Simulation summary

formula, symmetry, system, functional, remark, result
α-quartz SiO2(0001) with 9.7 geminal silanols per nm², -, "Cl atom (bonded to Ga; one of 3 alike) of intact adsorbed GaCl3, coverage 0.70 per nm²", r²SCAN on r²SCAN+rVV10 geometries, -, "Bader charge on Cl in the ground state -0.58 e; Bader atomic charge q(Cl) in the core-hole final state, hole charge counted 0.12 e; core-hole-induced increase in the adsorbate's Bader electron count (overestimates CT) 0.09; range of initial-state Cl 2p3/2 core-level shifts among like atoms (max − min) 0.29 eV"
HfO2, Pca21, "W on Hf's site, charge -1, spin 3/2, about C1 symmetry, nucleus: W with 6 O at 2.07 to 2.23 Å, part of the defect and with the most spin", DD-PBE0 on HSE06 geometries, "transition-metal guests' couplings missed their lab check; the electron may be partly the host's own; the orbital term is left out, and may be large; the isotropic part lacks core polarization", axial hyperfine parameter b for ¹⁸³W (with A∥ = a + 2b) -3.01 MHz